Calculated properties

We ran HSE06 on the (100) surface of NaMg2InSe4 (I-42m) (6.2 Å film) and found that its calculated direct band gap is 2.275 eV.
We ran r²SCAN on Zn substituting for In (6-fold site) in In₃Bi₃S₈ (R3̄m) (1 in 6) and found that its ΔE_sub is -0.2 eV.
When MoWB (P4/mbm) is calculated with PET-OMat-S (machine-learned potential), the mean atomic volume is 12 A^3/atom.
We ran HSE06 on Co₂Ni₂InSb (P6̄m2) (remark: not the ground state) and found that its calculated electronic band gap is 0.0 eV.
When a neutral In vacancy (site 1 of 3) in indium(II) telluride (C2/m) (36-atom cell, In-rich) is calculated with MACE-MPA-0+D3(BJ) (machine-learned potential), the E_form is 2.0 eV.
When Cu substituting for Co in CoWP₂ (P6₃/mmc) (1 in 8) is calculated with LDA (remark: doubtful: it includes the strain energy of another functional's geometry), the ΔE_sub is 1.6 eV.
When Sb substituting for Te (site 3 of 6) in Mg₂BeCd₃Te₆ (P3m1) (16.7% Sb) is calculated with BEEF-vdW (remark: doubtful), the total spin magnetic moment of the cell is 0.127 μB and the highest spin magnetic moment among all atomic sites is 0.043 μB.
We ran DSH on Mg₂Zn₄Se₃Te₃ (Cm) and found that its calculated widest band gap in the vicinity of the Fermi level is 2.708 eV and its calculated gap between the highest occupied and lowest unoccupied levels is 2.708 eV.
When BaPdGeSi₂(100) surface (I4mm) (8.8 Å film) is calculated with optPBE-vdW, the calculated electronic band gap is 0.0 eV.
We ran HSE06 on W3Co2Al3 (P-62m) and found that its calculated electronic band gap is 0.0 eV.
When CaInN (P4/nmm) is calculated with r²SCAN, the lattice constant a is 3.653 Å and the unit-cell edge length c is 8.208 Å.
When lithium niobite (P6₃/mmc) is calculated with evGW@r2SCAN (remark: doubtful), the calculated widest band gap in the vicinity of the Fermi level is 2.728 eV.
We ran HSE06 on Se substituting for Ge (6-fold site) in CaGe₂O₅ (Pbam) (1 in 8) and found that its lattice constant a is 7.484 Å, its b lattice parameter is 8.314 Å, its unit-cell edge length c is 5.753 Å, its average distance from the dopant site to its 6 nearest neighbors is 2.039 Å and its atomic volume change ΔΩ/Ω0 is 3.029 %.
We ran PBEsol on BaPdZn₂ (R3m) and found that its E_f is -0.4 eV/atom.
We ran r²SCAN on BaMgO₂(100) surface (P4/nmm) (11.8 Å film) and found that its electron affinity (EA) is 0.9 eV.
When Hf4NbMoC2N4 (P1) is calculated with r²SCAN, the ρ is 11.94 g/cm³, the ⟨dNN⟩ is 2.203 Å, the lattice constant a is 5.375 Å, the b lattice parameter is 5.380 Å, the unit-cell edge length c is 5.460 Å and the mean interatomic distance between nitrogen and its 6 nearest neighbouring atoms is 2.254 Å.